DFT results

Within HSEsol, a neutral Ti vacancy (site 3 of 3) in Ti5Sn2 [C2/m] (28-atom cell) is found to have a density of states within about 0.4 eV of the Fermi level of 0.671 states/eV per atom.
Within r2SCAN+SOC, lanthanum incorporated on the calcium sublattice in intermetallic CaPdCuZn [R3m] (substituted fraction x = 1/8) is found to have a density of states within about 0.4 eV of the Fermi level of 0.402 states/eV per atom.
La6SbAs5 [C2/m] was studied in GGA-PBEsol, where its density of states within about 0.4 eV of the Fermi level equals 0.209 states/eV per atom.
intermetallic Au₇AgIn₂Sn₂ [C2/m] was studied in SG4, where its density of states within about 0.4 eV of the Fermi level equals 0.367 states/eV per atom.
Within HSE, Cd substituting for In in Nb4InGaB2 [P-6m2] (1 in 4) is found to have a density of states within about 0.4 eV of the Fermi level of 0.253 states/eV per atom.
Within GGA-PBEsol, Cu substituting for Au in AuGeAs2 [I-42d] (1 in 8) is found to have a density of states within about 0.4 eV of the Fermi level of 0.411 states/eV per atom.
Within r2SCAN+rVV10, intermetallic V₂MnPd₈ [C2/m] is found to have a density of states within about 0.4 eV of the Fermi level of 0.790 states/eV per atom, a spin polarisation near the Fermi level of 31.93 % and a largest spin moment on one atom of 4.308 μB.
Within GGA-PBEsol, vanadium incorporated on the platinum sublattice in intermetallic FePt₂Ni [P4/mmm] (substituted fraction x = 1/16) (remark: doubtful) is found to have a density of states within about 0.4 eV of the Fermi level of 0.949 states/eV per atom, a spin polarisation near the Fermi level of -48.68 %, a net spin moment of the cell of 33.36 μB and a largest spin moment on one atom of 3.124 μB.
Within r²SCAN, a neutral Rh vacancy in Mg2RhAu4 [I4/mmm] (28-atom cell) is found to have a density of states within about 0.4 eV of the Fermi level of 0.317 states/eV per atom.
Within N12, Ti3Bi [C2/c] is found to have a density of states within about 0.4 eV of the Fermi level of 1.152 states/eV per atom.
Within v2-sregTM, germanium incorporated on the tin sublattice in cubic antiperovskite Ba₃SnN (substituted fraction x = 1/8) is found to have a density of states within about 0.4 eV of the Fermi level of 1.214 states/eV per atom.
Within r²SCAN, intermetallic Hf₆CuZn₅ [C2/m] is found to have a density of states within about 0.4 eV of the Fermi level of 0.639 states/eV per atom.
Within OFR2, alpha-SnO [P4/nmm] is found to have a density of states within about 0.4 eV of the Fermi level of 0.046 states/eV per atom.
Within r²SCAN, nickel incorporated on the platinum sublattice in intermetallic MoPt₄ [C2/m] (substituted fraction x = 1/24) is found to have a density of states within about 0.4 eV of the Fermi level of 0.885 states/eV per atom.
intermetallic Pt₈Bi [C2/m] was studied in OFR2, where its density of states within about 0.4 eV of the Fermi level equals 1.047 states/eV per atom.
Within r²SCAN, tungsten incorporated on the titanium sublattice in intermetallic Ti₂Ga [I4/mmm] (substituted fraction x = 1/18) is found to have a density of states within about 0.4 eV of the Fermi level of 0.733 states/eV per atom.
Arsenic incorporated on the tellurium sublattice (site 2 of 4) in ordered Hf₀.₈Zr₀.₂Se₁.₂Te₀.₈ [P3m1] (substituted fraction x = 1/12) was studied in HSE06+D3(BJ), where its density of states within about 0.4 eV of the Fermi level equals 0.106 states/eV per atom.
A neutral zirconium monovacancy in a sheet of ZrVTe₄ (zirconium vanadium telluride) (36 atoms per supercell) was studied in GGA-PBEsol, where its density of states within about 0.4 eV of the Fermi level equals 0.663 states/eV per atom, its spin polarisation near the Fermi level equals 30.76 %, its net spin moment of the cell equals 6.71 μB and its largest spin moment on one atom equals 1.375 μB.
Within r²SCAN, CaLa4Te5 [I4/m] is found to have a density of states within about 0.4 eV of the Fermi level of 0.596 states/eV per atom.
Within mBEEF, La₆Pd₉Au₃SiSb₁₁ [C222] is found to have a density of states within about 0.4 eV of the Fermi level of 0.368 states/eV per atom.
Ag substituting for Zn (site 1 of 3) in Ca2PdZn4Si3 [P-4m2] (1 in 12) was studied in HSE, where its density of states within about 0.4 eV of the Fermi level equals 0.270 states/eV per atom.
Within optPBE-vdW, intermetallic La₂Ag₃Zn₄In [P-4m2] is found to have a density of states within about 0.4 eV of the Fermi level of 0.705 states/eV per atom.
Within GGA-PBEsol, a neutral Mg vacancy (site 1 of 3) in Mg5Ag4Cu [P4/mmm] (40-atom cell) is found to have a density of states within about 0.4 eV of the Fermi level of 0.303 states/eV per atom.
Neutral interstitial gallium in intermetallic La₅Pd₂Ga [Fmmm] (32 atoms per supercell) was studied in r²SCAN, where its density of states within about 0.4 eV of the Fermi level equals 0.954 states/eV per atom.
Phosphorus incorporated on the nitrogen sublattice (site 3 of 5) in Ga₅AlN₅As [Cm] (substituted fraction x = 1/15) was studied in r²SCAN, where its density of states within about 0.4 eV of the Fermi level equals 0.036 states/eV per atom.
Vanadium incorporated on the tantalum sublattice (site 1 of 2) in 4Hb-TaS₂ [P6₃/mmc] (substituted fraction x = 1/12) was studied in HSE06+D3(BJ) (remark: doubtful: the cells may be in different spin or electronic states, so their differences needn't come from the stated change), where its density of states within about 0.4 eV of the Fermi level equals 0.290 states/eV per atom, its spin polarisation near the Fermi level equals -21.05 % and its net spin moment of the cell equals 6.907 μB.
Within r²SCAN, Mo4GaS8 [F-43m] is found to have a density of states within about 0.4 eV of the Fermi level of 0.439 states/eV per atom, a spin polarisation near the Fermi level of -29.15 % and a largest spin moment on one atom of 0.191 μB.
Within SOGGA11, zinc incorporated on the platinum sublattice in intermetallic Mg₅YPt [Cmcm] (substituted fraction x = 1/6) is found to have a density of states within about 0.4 eV of the Fermi level of 0.493 states/eV per atom.
VOF [P41212] was studied in DFT-LDA, where its density of states within about 0.4 eV of the Fermi level equals 0.678 states/eV per atom, its spin polarisation near the Fermi level equals 99.99 % and its largest spin moment on one atom equals 2.133 μB.
Within GGA-PBEsol, a neutral Sc vacancy in Mg2Sc6C [Fm-3m] (36-atom cell) is found to have a density of states within about 0.4 eV of the Fermi level of 1.196 states/eV per atom.
A neutral nickel monovacancy in intermetallic YNi₂In [P6₃/mmc] (32 atoms per supercell) was studied in r²SCAN, where its density of states within about 0.4 eV of the Fermi level equals 0.651 states/eV per atom.
Within DFT-LDA, bismuth incorporated on the selenium sublattice (next to 3 In and 1 Mg) in MgMnIn₄Se₈ (magnesium manganese indium selenide) [R3m] (substituted fraction x = 1/16) (remark: not the ground state) is found to have a density of states within about 0.4 eV of the Fermi level of 0.242 states/eV per atom, a spin polarisation near the Fermi level of 43.66 %, a net spin moment of the cell of 9.283 μB and a largest spin moment on one atom of 4.580 μB.